Computed values

1T-ZrS₂ / HSE06 / computed minimum direct band gap 2.39 eV
rhombohedral NiCl₂ (R3̄m) / HSE06 / formation energy from the elements -1.27 eV per atom [experimental value: formation enthalpy -73 kcal/mol (298 K)]
YTiGe (P4/nmm) / PBE / net magnetization 0.08 μB/atom
cubic CdTc₂O₄ (Fd3̄m) / r²SCAN / net magnetization 0.57 μB/atom
hexagonal DyPtSn (P6̄2m) / PBE / crystallographic density D_x 12.02 g/cm3 / decomposition energy (negative if stable) -131 meV atom⁻¹ / electronic DOS g(E_F) 0.33 per eV per atom
triclinic (PCl₄)(Cl₂)(Br₃) (P1) / r²SCAN+D4 / computed bandgap energy 2.37 eV
orthorhombic LiBO₂ (Pna2₁) / PBE / formation energy from the elements -2.38 eV per atom [experimental value: LiBO2 (P21/c): formation enthalpy -1032.2 kJ/mol (298.15 K)]
α-Gd₂S₃ / r²SCAN+rVV10 / crystallographic density D_x 6.21 g/cm3 / decomposition energy (negative if stable) -51 meV atom⁻¹ / cohesive energy 5.95 eV per atom [experimental value: density 6.14 g/cm³ (single crystal, experimental density)]
trigonal LuCu₂ScS₄ (P3m1) / HSEsol / computed minimum direct band gap 2.63 eV / crystallographic density D_x 5.34 g/cm3 / decomposition energy (negative if stable) 5 meV atom⁻¹
trigonal Na₂MnN₂ (P3̄m1) / r²SCAN+rVV10 / highest magnetic moment on any atom 2.70 μ_B / volume magnetization μ_0M 0.41 T / absolute spin polarisation at the Fermi level 22 % / energy of the lowest non-ferromagnetic order relative to the ferromagnetic state 10.2 meV per magnetic atom
monoclinic Ba(OCN)₂ (P2₁/m) / PBE / computed minimum direct band gap 4.90 eV
orthorhombic Li₂SiF₆ (P2₁2₁2) / r²SCAN / formation energy from the elements -3.38 eV per atom [experimental value: Li2SiF6 (P321): formation enthalpy -704.4 kcal/mol (298 K)]